First-principles data

Crystal	Symmetry	Method	Result
Mn2NiBe	P4/mmm	r²SCAN+rVV10	maximum magnetic moment on an individual atom 3.58 μB; magnetic polarization J 0.00 T; absolute value of the spin polarization at EF 0.0 %
BeCoO2	P41212	r²SCAN+U	current spin polarization along the optimal direction 0.0 %; maximum altermagnetic spin splitting 0.00 eV; mean altermagnetic band splitting 0.000 eV; stabilization energy of the best altermagnetic state over the best non-altermagnetic state 0.0 meV per magnetic atom